Mg2TeBr2 in #166
functional: HSE06+D3
computed least direct gap: 2.78 eV
computed band gap with spin-orbit coupling: 1.86 eV
density: 4.39 g/cm³
energy above competing phases: 49 meV/atom

Sc2Mo3O12 in Pbcn
functional: r2SCAN
density: 3.06 g/cm³
energy above competing phases: -67 meV/atom
cohesive energy: 6.14 eV/atom

Na2MgHfO4 in P2/m
functional: r2SCAN
energy of formation: -2.84 eV/atom

Zn(C4H6N2)(HPO3) in #19
functional: r2SCAN+rVV10
energy of formation: -0.64 eV/atom